First-principles data

Pt3ZnGa2 in P4/mmm, No. 123
functional: r2SCAN meta-GGA
magnetic moment: 0.00 μB/atom

Fe3Al3Si2 in P1, No. 1
functional: r2SCAN meta-GGA
magnetic moment: 0.00 μB/atom